HgCu2SiS4 (100) [I-42m], 10.8 Å film
functional: DFT (PBEsol)
WF: 6.04 eV

Ta4Pt5Zn intermetallic [P4/mmm], (101) face, 5.6 Å film
functional: HSE06 hybrid DFT
remark: doubtful
WF: 4.50 eV